At the rVV10+SOC level, Sn2NbS2Se4 (P3m1, no. 156) shows a density of states within about 0.2 eV of the Fermi energy of 0.360 states/eV per atom. At the LDA level, hafnium monosilicide (P63/mmc, no. 194) shows a density of states within about 0.2 eV of the Fermi energy of 0.172 states/eV per atom. According to r2SCAN, HfTaNi4Si4 (Cmmm) (at 5 GPa) has a density of states within about 0.2 eV of the Fermi energy of 0.513 states/eV per atom. At the LDA (VWN) level, NiFe2Pt (R-3m, no. 166) shows a density of states within about 0.2 eV of the Fermi energy of 0.984 states/eV per atom, an average Fermi velocity of 3.251 10⁵ m/s, a spin polarization near the Fermi level of -61.68 % and a highest spin magnetic moment among all atomic sites of 2.707 μB. According to SCAN+rVV10, AuSb2 (Pnnm) (on the lattice of PdSb2) has a density of states within about 0.2 eV of the Fermi energy of 0.424 states/eV per atom. According to vdW-DF-cx, GeSi3C3Sn (Amm2) has a density of states within about 0.2 eV of the Fermi energy of 0.092 states/eV per atom. At the revTPSS level, Cu3AsSe3S (R3m, no. 160) shows a density of states within about 0.2 eV of the Fermi energy of 0.387 states/eV per atom. According to HSE06, BeCdGe2Bi4 (I-4) (on the lattice of BeCdSn2Bi4) has a density of states within about 0.2 eV of the Fermi energy of 0.065 states/eV per atom. At the r2SCAN+SOC level, Fe3V (Pm-3m, no. 221) (uniaxial strain ∥ [111]: -0.5%) (remark: doubtful) shows a density of states within about 0.2 eV of the Fermi energy of 0.868 states/eV per atom, a highest spin magnetic moment among all atomic sites of 2.402 μB and a max. abs. orbital moment on a single atom of 0.068 μB. According to HSE06, AlCa3O (Pm-3m, no. 221) (uniaxial strain ∥ [110]: +1%) has a density of states within about 0.2 eV of the Fermi energy of 0.505 states/eV per atom. According to r2SCAN, GaCoLa2Sb (P4/mmm, no. 123) has a density of states within about 0.2 eV of the Fermi energy of 0.424 states/eV per atom. At the HSEsol level, iron disilicide (Fm-3m, no. 225) (biaxially strained by +1% in the (111) plane) shows a density of states within about 0.2 eV of the Fermi energy of 0.638 states/eV per atom, an average Fermi velocity of 5.527 10⁵ m/s, a ΔE vs. the undeformed cell of 0.822 meV per atom and a mean in-plane normal stress in the tension-positive convention of 1.351 GPa. According to AM05, Zr3N2 (R-3m) (remark: doubtful: the average over energy may be far from the value at the Fermi level itself, and can even change the other way) has a density of states within about 0.2 eV of the Fermi energy of 0.558 states/eV per atom. At the HISS level, CdGa3Ba (I4mm, no. 107) shows a density of states within about 0.2 eV of the Fermi energy of 0.308 states/eV per atom. At the HISS+SOC level, NbBSe (R-3m, no. 166) shows a density of states within about 0.2 eV of the Fermi energy of 0.160 states/eV per atom. At the r2SCAN+SOC level, Zn3ZrSc2 (P4/mmm, no. 123) shows a density of states within about 0.2 eV of the Fermi energy of 0.799 states/eV per atom. According to LDA, YMgSiGe2 (P3m1, no. 156) has a density of states within about 0.2 eV of the Fermi energy of 0.321 states/eV per atom. At the PBEsol level, La3ZnIn2 (P4/mmm) (+0.75% biaxial strain in the (001) plane) shows a density of states within about 0.2 eV of the Fermi energy of 0.874 states/eV per atom, a ΔE vs. the undeformed cell of 0.437 meV per atom and a mean in-plane normal stress in the tension-positive convention of 0.336 GPa. According to AM05, Fe2RuZn3 (P4/mmm) (on the lattice of Fe2RuAl3) has a density of states within about 0.2 eV of the Fermi energy of 0.891 states/eV per atom, a spin polarization near the Fermi level of -52.98 % and a highest spin magnetic moment among all atomic sites of 2.171 μB. According to LDA, AlCoMoW (F-43m, no. 216) has a density of states within about 0.2 eV of the Fermi energy of 0.371 states/eV per atom and an average Fermi velocity of 2.553 10⁵ m/s. At the SCAN+rVV10 level, PtIrSr2N2 (Pmmm, no. 47) shows a density of states within about 0.2 eV of the Fermi energy of 0.266 states/eV per atom. According to optB86b-vdW, TiPd2Zn (P4/mmm) has a density of states within about 0.2 eV of the Fermi energy of 0.948 states/eV per atom and an average Fermi velocity of 2.662 10⁵ m/s. At the AM05 level, AlPt2CdBa (I-4m2, no. 119) (at the lattice parameters of BaCdPt2In) shows a density of states within about 0.2 eV of the Fermi energy of 0.475 states/eV per atom. According to optPBE-vdW, Mn2CdSi (P4/mmm) has a density of states within about 0.2 eV of the Fermi energy of 0.635 states/eV per atom, an average Fermi velocity of 3.382 10⁵ m/s, a spin polarization near the Fermi level of -43.44 % and a highest spin magnetic moment among all atomic sites of 2.354 μB. At the PBEsol level, rhenium diboride (R-3m, no. 166) (biaxially strained by -1.6% in the (10-10) plane) shows a density of states within about 0.2 eV of the Fermi energy of 0.269 states/eV per atom, a ΔE vs. the undeformed cell of 10.72 meV per atom and a mean in-plane normal stress in the tension-positive convention of -12.43 GPa. According to LAK, RuW4Ta (P-3m1, no. 164) has a density of states within about 0.2 eV of the Fermi energy of 0.676 states/eV per atom. At the r2SCAN+D3(BJ) level, Mo4C3 (I4/mmm, no. 139) shows a density of states within about 0.2 eV of the Fermi energy of 0.444 states/eV per atom. According to LDA, Y2NiMg (P4/mmm) has a density of states within about 0.2 eV of the Fermi energy of 0.711 states/eV per atom. At the HSE06 level, WC-type zirconium monosulfide shows a density of states within about 0.2 eV of the Fermi energy of 0.056 states/eV per atom. According to HSE06, In5PAsSb3 (R3m) has a density of states within about 0.2 eV of the Fermi energy of 0.029 states/eV per atom. According to r2SCAN+rVV10, Ga2CoNb (P4/mmm, no. 123) (uniaxial strain ∥ [100]: -1%) has a density of states within about 0.2 eV of the Fermi energy of 0.399 states/eV per atom, an average Fermi velocity of 4.988 10⁵ m/s, a spin polarization near the Fermi level of -1.56 % and a highest spin magnetic moment among all atomic sites of 0.799 μB. According to HSE06, SnCoAg2 (P63/mmc, no. 194) (remark: doubtful: the run may have ended in a false, metastable or unconverged electronic or spin state) has a density of states within about 0.2 eV of the Fermi energy of 0.279 states/eV per atom, a spin polarization near the Fermi level of -10.84 % and a highest spin magnetic moment among all atomic sites of 1.968 μB.